Simulation summary

When V12P7 (space group P-6) is calculated with r2SCAN (remark: metallic, and in good metals electrons carry most of the heat), the B/G ratio is 1.84, the longitudinal wave velocity is 7.96 km s⁻¹, the transverse sound velocity is 4.47 km s⁻¹, the vm is 4.98 km s⁻¹, the θD is 637 K and the minimum phonon thermal conductivity is 1.7 W/m·K. We ran r2SCAN+rVV10 on BiYCa (space group I4/mmm) (remark: metallic, and in good metals electrons carry most of the heat) and found that its B/G ratio is 1.58, its longitudinal wave velocity is 3.64 km s⁻¹, its transverse sound velocity is 2.13 km s⁻¹, its vm is 2.37 km s⁻¹, its θD is 223 K and its minimum phonon thermal conductivity is 0.44 W/m·K. When BaHfSe2S (space group P4/mmm) is calculated with r2SCAN+rVV10, the B/G ratio is 1.78, the longitudinal wave velocity is 4.56 km s⁻¹, the transverse sound velocity is 2.58 km s⁻¹, the vm is 2.87 km s⁻¹, the θD is 285 K and the minimum phonon thermal conductivity is 0.60 W/m·K. When SbBO3 (space group P21/c) is calculated with r2SCAN+rVV10, the B/G ratio is 1.56, the longitudinal wave velocity is 3.87 km s⁻¹, the transverse sound velocity is 2.27 km s⁻¹, the vm is 2.52 km s⁻¹, the θD is 319 K and the minimum phonon thermal conductivity is 0.85 W/m·K. We ran r2SCAN on Pt3Ir2Rh4 (space group C2/m) (remark: metallic, and in good metals electrons carry most of the heat) and found that its B/G ratio is 2.02, its longitudinal wave velocity is 5.28 km s⁻¹, its transverse sound velocity is 2.88 km s⁻¹, its vm is 3.21 km s⁻¹, its θD is 394 K and its minimum phonon thermal conductivity is 1.0 W/m·K. When cadmium(II) bromide (CdBr2) (space group R-3m) is calculated with r2SCAN+rVV10, the B/G ratio is 2.06, the longitudinal wave velocity is 2.60 km s⁻¹, the transverse sound velocity is 1.41 km s⁻¹, the vm is 1.57 km s⁻¹, the θD is 153 K and the minimum phonon thermal conductivity is 0.32 W/m·K. We ran r2SCAN on paramelaconite (Cu4O3) and found that its B/G ratio is 6.05, its longitudinal wave velocity is 5.30 km s⁻¹, its transverse sound velocity is 1.95 km s⁻¹, its vm is 2.22 km s⁻¹, its θD is 290 K and its minimum phonon thermal conductivity is 0.99 W/m·K. We ran r2SCAN on Y8C3Se3S (space group R-3m) (remark: metallic, and in good metals electrons carry most of the heat) and found that its B/G ratio is 1.43, its longitudinal wave velocity is 5.82 km s⁻¹, its transverse sound velocity is 3.50 km s⁻¹, its vm is 3.87 km s⁻¹, its θD is 415 K and its minimum phonon thermal conductivity is 0.92 W/m·K. We ran r2SCAN on Pt3La7 (space group P63mc) (remark: metallic, and in good metals electrons carry most of the heat) and found that its B/G ratio is 3.41, its longitudinal wave velocity is 2.81 km s⁻¹, its transverse sound velocity is 1.29 km s⁻¹, its vm is 1.46 km s⁻¹, its θD is 138 K and its minimum phonon thermal conductivity is 0.31 W/m·K. When HgMgRb2F6 (space group Fm-3m) is calculated with r2SCAN, the B/G ratio is 2.58, the longitudinal wave velocity is 4.37 km s⁻¹, the transverse sound velocity is 2.21 km s⁻¹, the vm is 2.48 km s⁻¹, the θD is 294 K and the minimum phonon thermal conductivity is 0.78 W/m·K. When AgYCaSe2S (space group Cmcm) is calculated with r2SCAN, the B/G ratio is 2.79, the longitudinal wave velocity is 4.02 km s⁻¹, the transverse sound velocity is 1.98 km s⁻¹, the vm is 2.22 km s⁻¹, the θD is 231 K and the minimum phonon thermal conductivity is 0.54 W/m·K. When Rh3TiZr2 (space group Immm) is calculated with r2SCAN (remark: metallic, and in good metals electrons carry most of the heat), the B/G ratio is 2.85, the longitudinal wave velocity is 5.51 km s⁻¹, the transverse sound velocity is 2.69 km s⁻¹, the vm is 3.03 km s⁻¹, the θD is 350 K and the minimum phonon thermal conductivity is 0.92 W/m·K. We ran r2SCAN on Na7O2I3 (space group I4/mmm) and found that its B/G ratio is 1.58, its longitudinal wave velocity is 3.76 km s⁻¹, its transverse sound velocity is 2.20 km s⁻¹, its vm is 2.44 km s⁻¹, its θD is 257 K and its minimum phonon thermal conductivity is 0.57 W/m·K. We ran r2SCAN+U on barium chromate(V) (Ba3Cr2O8) (space group C2) and found that its B/G ratio is 2.25, its longitudinal wave velocity is 4.89 km s⁻¹, its transverse sound velocity is 2.58 km s⁻¹, its vm is 2.89 km s⁻¹, its θD is 343 K and its minimum phonon thermal conductivity is 0.89 W/m·K. We ran r2SCAN on Bi2Ni3Se2 (space group C2/m) (remark: metallic, and in good metals electrons carry most of the heat) and found that its B/G ratio is 3.89, its longitudinal wave velocity is 3.08 km s⁻¹, its transverse sound velocity is 1.35 km s⁻¹, its vm is 1.52 km s⁻¹, its θD is 168 K and its minimum phonon thermal conductivity is 0.44 W/m·K. When AuBaF6 (space group P-1) is calculated with r2SCAN, the B/G ratio is 1.81, the longitudinal wave velocity is 3.37 km s⁻¹, the transverse sound velocity is 1.90 km s⁻¹, the vm is 2.11 km s⁻¹, the θD is 257 K and the minimum phonon thermal conductivity is 0.67 W/m·K. We ran r2SCAN on Fe11WLa (space group Imm2) (remark: metallic, and in good metals electrons carry most of the heat) and found that its B/G ratio is 1.85, its longitudinal wave velocity is 5.11 km s⁻¹, its transverse sound velocity is 2.86 km s⁻¹, its vm is 3.18 km s⁻¹, its θD is 395 K and its minimum phonon thermal conductivity is 1.0 W/m·K. When NiFeLaAs2 (space group I-4m2) is calculated with r2SCAN (remark: metallic, and in good metals electrons carry most of the heat), the B/G ratio is 2.36, the longitudinal wave velocity is 4.48 km s⁻¹, the transverse sound velocity is 2.33 km s⁻¹, the vm is 2.61 km s⁻¹, the θD is 295 K and the minimum phonon thermal conductivity is 0.74 W/m·K. We ran r2SCAN on La4Pt2Ag5 (space group P2/m) (remark: metallic, and in good metals electrons carry most of the heat) and found that its B/G ratio is 3.62, its longitudinal wave velocity is 3.14 km s⁻¹, its transverse sound velocity is 1.41 km s⁻¹, its vm is 1.59 km s⁻¹, its θD is 162 K and its minimum phonon thermal conductivity is 0.39 W/m·K. When GaPtPd2 (space group P4/mbm) is calculated with r2SCAN (remark: metallic, and in good metals electrons carry most of the heat), the B/G ratio is 3.27, the longitudinal wave velocity is 4.48 km s⁻¹, the transverse sound velocity is 2.09 km s⁻¹, the vm is 2.35 km s⁻¹, the θD is 285 K and the minimum phonon thermal conductivity is 0.80 W/m·K. We ran r2SCAN on NaAgS2O3·H2O (space group Pc) and found that its B/G ratio is 2.88, its longitudinal wave velocity is 3.93 km s⁻¹, its transverse sound velocity is 1.91 km s⁻¹, its vm is 2.15 km s⁻¹, its θD is 268 K and its minimum phonon thermal conductivity is 0.76 W/m·K. We ran r2SCAN on GaCoHo (space group Pnma) (remark: metallic, and in good metals electrons carry most of the heat) and found that its B/G ratio is 1.75, its longitudinal wave velocity is 4.00 km s⁻¹, its transverse sound velocity is 2.28 km s⁻¹, its vm is 2.54 km s⁻¹, its θD is 290 K and its minimum phonon thermal conductivity is 0.70 W/m·K. When Cu3LaS3 (space group P-31m) is calculated with r2SCAN, the B/G ratio is 2.48, the longitudinal wave velocity is 4.82 km s⁻¹, the transverse sound velocity is 2.47 km s⁻¹, the vm is 2.76 km s⁻¹, the θD is 310 K and the minimum phonon thermal conductivity is 0.77 W/m·K. When Tl2SeBr6 (space group I4/m) is calculated with r2SCAN+rVV10, the B/G ratio is 3.27, the longitudinal wave velocity is 2.31 km s⁻¹, the transverse sound velocity is 1.08 km s⁻¹, the vm is 1.21 km s⁻¹, the θD is 116 K and the minimum phonon thermal conductivity is 0.26 W/m·K. We ran r2SCAN+U on In2AlMoO6 (space group R3) and found that its B/G ratio is 2.29, its longitudinal wave velocity is 6.86 km s⁻¹, its transverse sound velocity is 3.60 km s⁻¹, its vm is 4.03 km s⁻¹, its θD is 534 K and its minimum phonon thermal conductivity is 1.6 W/m·K. We ran r2SCAN on PtTbSb (space group F-43m) and found that its B/G ratio is 2.06, its longitudinal wave velocity is 4.03 km s⁻¹, its transverse sound velocity is 2.18 km s⁻¹, its vm is 2.44 km s⁻¹, its θD is 252 K and its minimum phonon thermal conductivity is 0.56 W/m·K. When SrLaB12 (space group P4/mmm) is calculated with r2SCAN (remark: metallic, and in good metals electrons carry most of the heat), the B/G ratio is 1.27, the longitudinal wave velocity is 9.16 km s⁻¹, the transverse sound velocity is 5.67 km s⁻¹, the vm is 6.26 km s⁻¹, the θD is 855 K and the minimum phonon thermal conductivity is 2.4 W/m·K. We ran r2SCAN on Na2S2O7 (space group P-1) and found that its B/G ratio is 1.84, its longitudinal wave velocity is 4.59 km s⁻¹, its transverse sound velocity is 2.58 km s⁻¹, its vm is 2.87 km s⁻¹, its θD is 366 K and its minimum phonon thermal conductivity is 1.0 W/m·K. When Al6Zn3Ca2 (space group P-62m) is calculated with r2SCAN (remark: metallic, and in good metals electrons carry most of the heat), the B/G ratio is 1.47, the longitudinal wave velocity is 6.11 km s⁻¹, the transverse sound velocity is 3.65 km s⁻¹, the vm is 4.04 km s⁻¹, the θD is 446 K and the minimum phonon thermal conductivity is 1.0 W/m·K. We ran r2SCAN+U on CaMnTi8(PO4)12 (space group R-3) and found that its B/G ratio is 1.62, its longitudinal wave velocity is 7.34 km s⁻¹, its transverse sound velocity is 4.27 km s⁻¹, its vm is 4.74 km s⁻¹, its θD is 603 K and its minimum phonon thermal conductivity is 1.6 W/m·K. We ran r2SCAN on CoLaC2 (space group P41) and found that its B/G ratio is 2.09, its longitudinal wave velocity is 6.15 km s⁻¹, its transverse sound velocity is 3.32 km s⁻¹, its vm is 3.71 km s⁻¹, its θD is 464 K and its minimum phonon thermal conductivity is 1.3 W/m·K. When VSn2BaF8 (space group P-1) is calculated with r2SCAN+U, the B/G ratio is 1.67, the longitudinal wave velocity is 3.52 km s⁻¹, the transverse sound velocity is 2.03 km s⁻¹, the vm is 2.25 km s⁻¹, the θD is 264 K and the minimum phonon thermal conductivity is 0.65 W/m·K.